MgZnPtO₄ in Imma, orthorhombic by AM05 -> electron effective mass 0.48 m₀
Li2AlCoO4 in P2/m by r2SCAN -> electron effective mass 1.55 m₀